First-principles data

Q: What does r²SCAN+U give for MgNiO2 (I4_1/amd)?
A: The phonon mean free path at 50% cumulative lattice thermal conductivity at 300 K (BTE, r2SCAN+U) is 405.3 nm and the r2SCAN+U BTE 4ph share of heat-carrying phonon scattering at T = 300 K is 6.3 %.

Q: What does r²SCAN+U give for KFePtO4 (P-1)?
A: The phonon mean free path at 50% cumulative lattice thermal conductivity at 300 K (BTE, r2SCAN+U) is 39.4 nm and the r2SCAN+U BTE 4ph share of heat-carrying phonon scattering at T = 300 K is 8.6 %.

Task: estimate the r²SCAN+U result for Zn2VO4 (Imma).
Answer: phonon mean free path at 50% cumulative lattice thermal conductivity at 300 K (BTE, r2SCAN+U) 52.4 nm and r2SCAN+U BTE 4ph share of heat-carrying phonon scattering at T = 300 K 8.3 %

Task: estimate the r²SCAN+U result for MnSnGeO6 (Pna2_1).
Answer: phonon mean free path at 50% cumulative lattice thermal conductivity at 300 K (BTE, r2SCAN+U) 128.9 nm and r2SCAN+U BTE 4ph share of heat-carrying phonon scattering at T = 300 K 1.8 %

Task: estimate the r²SCAN+U result for Mg3NiO4 (Pm-3m).
Answer: phonon mean free path at 50% cumulative lattice thermal conductivity at 300 K (BTE, r2SCAN+U) 197.4 nm, r2SCAN+U BTE 4ph share of heat-carrying phonon scattering at T = 300 K 5.8 % and r2SCAN+U isotope effect P = κ_pure/κ_nat − 1 on the lattice thermal conductivity at 300 K 5.5 %

Q: What does r²SCAN+U give for CuTiO3 (P-1)?
A: The phonon mean free path at 50% cumulative lattice thermal conductivity at 300 K (BTE, r2SCAN+U) is 46.0 nm and the r2SCAN+U BTE 4ph share of heat-carrying phonon scattering at T = 300 K is 11.3 %.

Q: What does r²SCAN+U give for Cu3V2O8 (P21/c)?
A: The phonon mean free path at 50% cumulative lattice thermal conductivity at 300 K (BTE, r2SCAN+U) is 50.2 nm and the r2SCAN+U BTE 4ph share of heat-carrying phonon scattering at T = 300 K is 10.6 %.

Task: estimate the r²SCAN+U result for Y6Cu11O24 (P-1).
Answer: phonon mean free path at 50% cumulative lattice thermal conductivity at 300 K (BTE, r2SCAN+U) 88.6 nm and r2SCAN+U BTE 4ph share of heat-carrying phonon scattering at T = 300 K 3.0 %